Crystal; Space group; Case; Theory; Remark; Result
monoclinic MgBi₂O₄; C2/m; in the CdBi₂O₄ lattice; HISS; doubtful; mean electron mass 0.52 m_e
YTi2Co3; P4/mmm; -; PBEsol+DMFT; -; "largest lasting moment of a d shell in the paramagnet 0.239 μB; largest instantaneous moment of a d shell 1.613 μB; mass enhancement of the quasiparticles 1.330"